Simulation summary

H/AlN(0001), reaction Mg(C5H5)2(g) + H* → MgC5H5* + C5H6(g) (exchange with a surface group; the molecule's C atom bonds to the surface group's H atom, and the rest of the molecule stays on the surface) at a surface Al atom, H on three top atoms in four, 1.00 nm² cell by r2SCAN+rVV10 (remark: not checked against measurements; other bonds change too; the product isn't quite the equation's) => reaction energy (from the separated reactants to the separated products) 0.91 eV, desorption energy of the gaseous product 3.57 eV
baddeleyite-type TiO2 with 6 Hf for Ti in 8 formula units, one quasi-random cell, stress-free by HSE06 on r2SCAN+rVV10 geometries (remark: not checked against measurements; these methods wrongly put other TiO2 phases below rutile; the baddeleyite-type cell's phonons weren't tested) => energy relative to the rutile phase -30.7 meV per formula unit
Si(100)-(2×1):F with one F per dimer atom, etch step F2(g) → F (on a further Si and a further Si) + F (on a further Si), with the surface's Si-Si parted (the first reaction of F2 near the Si-O back bond of (*O)2(*SiF)SiF; O inserted in two of its back bonds), 1.18 nm² cell by HSE06-D3(BJ)//r2SCAN+rVV10 (remark: its k-points omit Γ, so the gap may be too wide) => calculated gap of the thin slab with its surface states (before the step) 2.03 eV, highest occupied level of the slab (before the step, relative to vacuum) -7.17 eV, lowest unoccupied level of the slab (before the step, relative to vacuum) -5.15 eV, calculated gap of the thin slab with its surface states (with the products adsorbed) 1.91 eV
elementary step BF3* + * → BF2* + F* on Mo(110) by rev-vdW-DF2 => B-F distance in the transition state (breaking bond) 1.83 Å, magnitude of the transition state's imaginary frequency (rigid slab) 261 cm-1, net Bader charge on the adsorbate in the transition state -1.02 e, zero-point correction to the forward barrier -0.04 eV
W substituting for one Si atom at a depth of 3.8 Å in Co/Si-terminated CoSi2(110) by BEEF-vdW on rescaled rev-vdW-DF2 geometries (remark: the same calculation in rev-vdW-DF2 missed its lab check on pure metals) => substitution energy (W taken from solid W, Si returned to solid Si) 1.08 eV
amorphous In-Ga-Zn oxide (In:Ga:Zn = 5:1:6), In atom (bonded to 5 O at 2.03 to 2.21 Å), defect-free, quenched sample 4 by HSE06 on r2SCAN geometries (remark: such values missed their lab check, which had only other elements; a learned potential made the glass) => quadrupole coupling C_Q of ¹¹⁵In 402 MHz
glassy Si4O5N2, reaction Si-O + HF → Si-F + H-O of one molecule with one Si-O bond, at one 1.61 Å bond picked as typical, with the attacked Si bonded to 2 O and 2 N, and the leaving O to 2 Si at an angle of 167° to the bond by PBE0-D3(BJ) on r2SCAN+rVV10 geometries (remark: the same calculation in r2SCAN+rVV10 missed its lab check on reaction energies; a learned potential made the glass) => reaction energy (from the free gas and the empty glass, negative if favourable) 0.30 eV
β-PbF2 (111) surface, reaction Pb(CH3)* + F* → Pb vacancy + PbF(CH3)(g) at a top Pb atom (originally bonded to 7 F), 1.35 nm² cell by RPBE//r2SCAN+rVV10 (remark: not checked against measurements; the vacancy's form may be peculiar to r2SCAN+rVV10) => desorption energy of the etch product 0.47 eV
the reaction CNH* → CN* + H* on Ru(10-15) by rev-vdW-DF2 (remark: not checked against measurements) => reaction energy (each species adsorbed separately) -0.19 eV
amorphous TiO2 with 4.1 OH per nm², reaction [C6H5N]H* + Hf(NMe2)4 → [C6H5N]Hf(NMe2)3* + HNMe2 (Hf(NMe2)4 = tetrakis(dimethylamido)hafnium) at a full inhibitor layer of aniline (bound by aniline + OH* → C6H6N* + H2O; 2.7 per nm²), less one molecule per cell,, 1.46 nm² cell by r2SCAN+rVV10 (remark: one patch of a glass that a learned potential made) => reacting H-N distance at the transition state (shorter of two) 1.26 Å, reacting H-N distance at the transition state (longer of two) 1.34 Å, reacting Hf-N distance at the transition state (shorter of two) 2.14 Å, reacting Hf-N distance at the transition state (longer of two) 3.82 Å
TiN(111) ending in a complete oxygen layer at the would-be nitrogen sites, with every third O atom bonded to H, reaction O-H* + Mo(MeCp)(CO)2(NO) → O-Mo(CO)2(NO)* + MeCpH (Mo(MeCp)(CO)2(NO) = dicarbonyl(methylcyclopentadienyl)(nitrosyl)molybdenum), 0.93 nm² cell by rev-vdW-DF2//r2SCAN+rVV10 (remark: r2SCAN+rVV10 missed its lab check on barriers; the path was followed in a higher electronic state) => activation barrier (from the adsorbed state) 1.50 eV, transition-state energy (relative to the separated reactants) 0.69 eV
[Co(H2O)6]²⁺ + CN⁻ = [Co(CN)(H2O)5]⁺ + H2O (aqueous), ligand, in any protonation state: cyanide by r2SCAN-D4/SMD//B3LYP-D4 with 12 explicit outer waters (remark: the same calculation in ωB97M-V/SMD missed its lab check; the method's mean absolute error on like measurements is 1.9 log units) => log10 of the binding constant at 25 °C 10.0
gas-phase reaction between MoO2Cl2 and SiH4 yielding the addition product Mo(SiH3O)(OH)Cl2 by r2SCAN-D4//ωB97X-D3(BJ) (remark: not checked against measurements) => reaction enthalpy at 298 K -28.3 kJ/mol
t-ZrO2 (101) slab in vacuum (P42/nmc, 5 cation layers), indexed on a 3.6 × 3.6 × 5.2 Å cell, with 1 × (O replaced by 2 F) on each face per 45 Å² cell by r2SCAN+rVV10 (remark: not checked against measurements; the k-mesh can miss a band edge) => ionisation energy (mean of both faces) 8.19 eV, electron affinity (mean of both faces) 3.62 eV, calculated band gap (counting any surface states) 4.56 eV
low-density amorphous structure of InGaZnO4 at 5.24 grams per cubic centimetre, Ga atom (bonded to 4 O; 3.71 Å from the defect) at an O vacancy holding one H (charge +1; as H on metal; the missing O was bonded to 2 Ga and 2 Zn; nearest metals Ga at 1.8 Å, Ga at 1.9 Å, Zn at 2.6 Å, Zn at 3.3 Å and Zn at 3.6 Å) by LAK on r2SCAN geometries (remark: such values missed their lab check; a learned potential made the glass) => quadrupole coupling C_Q of ⁷¹Ga -11.7 MHz
B-tantalum pentoxide (space group C2/c), Ru_i by HSE06 (remark: a lower state may be missing; less sure for a partly filled d or f shell; the host's gap is unsure; this method missed its lab check) => transition level above valence band (+2/0) 4.16 eV, transition level below conduction band (+2/0) 0.60 eV